First-principles data

Y₂Ir₃Ga (10-10) in P6₃/mmc, 14.2 Å slab by DFT-LDA (remark: doubtful: it includes the strain energy of another functional's geometry) → specific surface energy 2.49 J/m^2
TaNiB (001) in Cmcm, 6.1 Å slab by SG4 → specific surface energy 3.58 J/m^2
NbW4 in C2/m, (100) surface, 13.0 Å film by r²SCAN+SOC (remark: doubtful: it includes the strain energy of another functional's geometry) → specific surface energy 3.78 J/m^2
InAl₂As₃ (110) in Cmc2₁, 12.3 Å slab by SevenNet-0 (machine-learned potential) → specific surface energy 0.46 J/m^2
inverse Heusler Mn₂FeAl (110), 6.0 Å slab by r2SCAN meta-GGA (remark: doubtful) → specific surface energy 1.65 J/m^2
Pt₄Sn (001) in Imma, 7.3 Å slab by PET-MAD-S 1.6 (machine-learned potential) → specific surface energy 1.73 J/m^2
Na₃AuO₂ (100) in P4₂/mnm, 14.5 Å slab by r2SCAN meta-GGA → specific surface energy 0.60 J/m^2
La4CuZn in P4/mmm, (110) surface, 5.2 Å film by DFT (PBEsol) → specific surface energy 0.88 J/m^2
MoBiO₄ (010) in Pnc2, 5.4 Å slab by r2SCAN meta-GGA → specific surface energy 0.46 J/m^2
Ir2PdSi2 in P4/mbm, (100) surface, 10.5 Å film by HSEsol+SOC (remark: doubtful: it includes the strain energy of another functional's geometry) → specific surface energy 2.52 J/m^2
SrScCuTe₃ (010) in P2₁/m, 4.2 Å slab by HSE06 hybrid DFT → specific surface energy 0.35 J/m^2
calcium hafnium oxide (CaHfO₃) in R-3, (11-20) surface plane, 11.0 Å slab by DFT-LDA (remark: doubtful: it includes the strain energy of another functional's geometry) → specific surface energy 1.50 J/m^2
CaZn₂P₂ (10-11) in P-3m1, 9.2 Å slab by DFT (PBEsol) → specific surface energy 1.04 J/m^2
LaPtGe₂ (001) in Cmcm, 6.6 Å slab by HISS (remark: doubtful: it includes the strain energy of another functional's geometry) → specific surface energy 1.16 J/m^2
ordered Ta₀.₅Nb₂.₅W (100) in I4/mmm, 4.6 Å slab by PET-MAD-S 1.6 (machine-learned potential) → specific surface energy 2.59 J/m^2
Fe₅Co₃PtNi (110) in P4mm, 7.7 Å slab by r2SCAN meta-GGA → specific surface energy 2.39 J/m^2